First-principles data

[BEEF-vdW + harmonic transition-state theory on rescaled rev-vdW-DF2 geometries and vibrations] diffusion of subsurface F toward the Rh(110) surface, 1.6 F atoms/nm², from its most stable site 2.15 to 4.3 Å deep to that up to 2.15 Å deep (remark: not checked against measurements): log₁₀(k/s⁻¹) at 200 °C = 12.8, log₁₀(k/s⁻¹) at 300 °C = 12.9, log₁₀(k/s⁻¹) at 400 °C = 12.9